{"compound": "trigonal barium disilicide", "space_group": "P-3m1, no. 164", "method": "r2SCAN", "density of states within about 0.2 eV of the Fermi level [states/eV per atom]": 0.279, "mean Fermi velocity [10⁵ m/s]": 5.681, "Drude plasma energy (mean over directions) [eV]": 3.371, "Drude plasma energy (in the basal plane) [eV]": 3.601, "Drude plasma energy (along c) [eV]": 2.856, "resistivity times mean free path, ρλ (mean over directions) [10⁻¹⁶ Ω m²]": 29.12}